black phosphorus, under +1.5% shear between [100] and [001] / DFT-LDA / electronic density of states near the Fermi level (within about 0.2 eV): 0.052 states/eV per atom / strain energy: 1.006 meV/atom / shear stress σ_s: 1.208 GPa
NbSi4C2Ge3 (Imm2) / r²SCAN / lowest zone-center optical phonon frequency (negative if imaginary): 93.30 cm-1
Zr3AgZn2 (P4mm) / r²SCAN / volume: 19.1 A^3/atom
ordered Cd0.125Hg0.5Zn0.375Te (R3m, rhombohedral) / PET-OMat-S (machine-learned potential) / lowest zone-center optical phonon frequency (negative if imaginary): 13.98 cm-1 / directionally averaged lattice thermal conductivity κ_L at room temperature: 1.187 W/m·K / κ_L (⊥ c, 300 K): 1.279 W/m·K / c-axis component of the lattice thermal conductivity tensor at room temperature: 1.002 W/m·K / isotropic average of the lattice thermal conductivity tensor at room temperature in the absence of isotopic disorder: 1.194 W/m·K